First-principles data

| Formula | Case | Method | Remark | Result |
|---|---|---|---|---|
| amorphous SiO₂ film surface with an areal OH density of 4.1/nm² | bis(ethylcyclopentadienyl)ruthenium adsorbed on a full inhibitor layer of acetylacetone (enol) (bound by Hacac → C5H7O2* + H*; 0.7 per nm²), 1.45 nm² surface unit cell, gas-phase pressure of 10 Pa | transition-state theory on rev-vdW-DF2//r2SCAN+rVV10 | not checked against measurements; one patch of a glass that a learned potential made; the slab has a lower form; with estimated vibrations | log10 of the equilibrium fractional coverage by the intact molecule, ignoring reactions (250 °C) -5.8 |
| bare Mo(110) surface | trimethoxy(phenyl)silane adsorbed, 1.12 nm² surface unit cell, gas-phase pressure of 10 Pa | transition-state theory on optB88-vdW//r2SCAN+rVV10 | not checked against measurements; crowded by its periodic images | log10 of the equilibrium fractional coverage by the intact molecule, ignoring reactions (250 °C) 0.0 |
| amorphous Ta₂O₅ film surface with an areal OH density of 4.7/nm² | HfCl4 adsorbed on a full inhibitor layer of (dimethylamino)trimethylsilane (bound by SiMe3(NMe2) + H* → SiC3H9* + C2H7N; 3.9 per nm²), 1.27 nm² surface unit cell, gas-phase pressure of 10 Pa | transition-state theory on rev-vdW-DF2//r2SCAN+rVV10 | not checked against measurements; one patch of a glass that a learned potential made; the slab has a lower form; with estimated vibrations | log10 of the equilibrium fractional coverage by the intact molecule, ignoring reactions (250 °C) -9.6 |
| amorphous Si₃N₄ surface with 4.3 NH₂ nm⁻² and 4.3 NH nm⁻² | MoO2Cl2 adsorbed on a full inhibitor layer of 1,2-ethanedithiol (bound by ethanedithiol + NH2* → C2H5S2* + NH3; 3.4 per nm²), less one molecule per cell,, 1.16 nm² surface unit cell, gas-phase pressure of 10 Pa | transition-state theory on HSE06-D3(BJ)//r2SCAN+rVV10 | not checked against measurements; one patch of a glass that a learned potential made; the reference layer relaxed to a lower form; the slab has a lower form; with estimated vibrations | log10 of the equilibrium fractional coverage by the intact molecule, ignoring reactions (400 °C) -6.6 |
| bare W(110) surface | (cyclopentadienyl)tris(dimethylamido)hafnium adsorbed on a full inhibitor layer of ethanethiol (bound by EtSH → C2H5S* + ½ H2; 6.1 per nm²), 1.48 nm² surface unit cell, gas-phase pressure of 10 Pa | transition-state theory on optB88-vdW//r2SCAN+rVV10 | not checked against measurements; with estimated vibrations | log10 of the equilibrium fractional coverage by the intact molecule, ignoring reactions (250 °C) -10.5 |
| amorphous HfO₂ film surface with an areal OH density of 6.7/nm² | methoxo(methyl)bis(methylcyclopentadienyl)hafnium adsorbed on a full inhibitor layer of trimethoxy(propyl)silane (bound by Si(nPr)(OMe)3 + H* → SiC5H13O2* + CH4O; 2.5 per nm²), 1.19 nm² surface unit cell, gas-phase pressure of 10 Pa | transition-state theory on HSE06-D3(BJ)//r2SCAN+rVV10 | not checked against measurements; one patch of a glass that a learned potential made; with estimated vibrations | log10 of the equilibrium fractional coverage by the intact molecule, ignoring reactions (250 °C) -7.6 |
| bare Ru(0001) | tetrakis(dimethylamido)hafnium adsorbed on a full inhibitor layer of 1,3-dimethylimidazol-2-ylidene (bound by IMe → C5H7N2* + ½ H2; 3.8 per nm²), less one molecule per cell,, 1.57 nm² cell, gas at 10 Pa | transition-state theory on rev-vdW-DF2//r2SCAN+rVV10 | not checked against measurements; with estimated vibrations | log10 of the equilibrium fractional coverage by the intact molecule, ignoring reactions (250 °C) -7.9 |
| amorphous Al₂O₃ (7.2 OH per nm²) with Ru(EtCp)2 chemisorbed at a surface O-H site as O-Ru(EtCp)* after loss of one ethylcyclopentadiene molecule | H2 adsorbed, 1.11 nm² surface unit cell, gas-phase pressure of 10 Pa | transition-state theory on ωB97M-V//r2SCAN+rVV10 | not checked against measurements; one patch of a glass that a learned potential made; the adsorbed molecule has a nearly broken bond; the slab has a lower form | log10 of the equilibrium fractional coverage by the intact molecule, ignoring reactions (250 °C) -9.4 |
| bare Cu(111) surface | HfCl4 adsorbed on a full inhibitor layer of butylphosphonic acid (bound by BuPO3H2 → PC4H10O3* + ½ H2; 5.4 per nm²), less one molecule per cell,, 1.48 nm² surface unit cell, gas-phase pressure of 10 Pa | transition-state theory on rev-vdW-DF2//r2SCAN+rVV10 | not checked against measurements; the adsorbed precursor has a lower state, perhaps behind a barrier; the reference layer relaxed to a lower form; with estimated vibrations | log10 of the equilibrium fractional coverage by the intact molecule, ignoring reactions (250 °C) -11.0 |